Computed values

According to PBEsol ΔSCF on HSE06 geometries, a Hf atom (bonded to 6 O at 2.04 to 2.24 Å; 3.4 Å from the defect's centre; at the interface) at an O vacancy with added N (charge +3; spin moment 2 μB; 0.1 Å into the amorphous HfO2 from the interface) in a stack of amorphous HfO2 on amorphous InGa3Zn2O8 (remark: atoms' shifts narrowly missed their lab check; one small model of the interface; includes a wider rearrangement of the stack; atoms move off their sites; the frozen core made Hf's shifts 21% too large in test molecules) has a Hf 4f binding-energy shift excluding final-state screening, vs. the same atom with no defect of 0.77 eV and a final-state contribution to the Hf 4f core-level shift relative to the same atom without the defect of -0.05 eV.
According to r2SCAN ΔSCF, a hafnium atom occupying an aluminum lattice site neighboring a silicon atom occupying an aluminum lattice site in alpha-Al2O3 [R-3c] (charge -2, atom: Hf with 6 O at 1.98 to 2.24 Å, part of the defect) (remark: such values missed their lab check, which had only other elements; the frozen core may make Hf's shifts 10 to 20% too large) has a Hf 4f initial-state CLS vs. Hf_Al (q = +1) of -2.62 eV.